Calculated properties

Reacted HCHO (split into CHO (on Ir) and H (on Ir)) on Ir(111) (clean surface) (coverage 0.98 per nm²) was studied in r2SCAN on r2SCAN+rVV10 geometries (remark: other products may be lower), where its work function after adsorption equals 5.27 eV. Within r2SCAN+rVV10, a free-standing (101) slab of polar orthorhombic (Pca21) ZrO2 with 8 cation layers (polar axis c, with 3 HCl taken up on each face per 37 Å² cell) (remark: not checked against measurements; includes the effect of the field from its faces' net charge; it may have no barrier to the lower form; only metastable) is found to have a slab energy in excess of the bulk crystal and free HCl at 0 K, divided by the total area of both surfaces of 0.032 J/m2, an excess energy over the bulk monoclinic (P21/c) polymorph and free HCl molecules at 0 K of 44.1 meV per cation, an adsorption energy per HCl relative to the bare film (negative if favorable) of -1.628 eV and an energy relative to the most stable structure found for this film of 93 meV per cation. the tetragonal (P42/nmc) phase of Hf0.5Zr0.5O2 doped with Ga on 12.5% of cation sites, with 3.12% of the O sites vacant for charge compensation (stress-free, one quasi-random Hf14Zr14Ga4O62 cell) was studied in GGA-PBEsol (remark: not checked against measurements; the tetragonal cell is distorted, and is tetragonal only on average), where its mean electronic dielectric constant equals 5.21. ZrCl4 adsorbed on a full inhibitor layer of (dimethylamino)trimethylsilane (bound by SiMe3(NMe2) + H* → SiC3H9* + C2H7N; 2.8 per nm²), less one molecule per cell, on amorphous SiO2 with 4.1 OH per nm² (1.45 nm² cell) was studied in optB88-vdW//r2SCAN+rVV10 (remark: not checked against measurements; one patch of a glass that a learned potential made; the slab has a lower form), where its molecular ΔE_ads (negative for binding) equals -0.99 eV.